Ni3 Zr2 (No. 63) was studied in r2SCAN, where its Fermi-level density of states normalized to its average on the emptier side equals 0.832 and its mean DOS on the emptier side of the Fermi level equals 0.66 per eV per atom.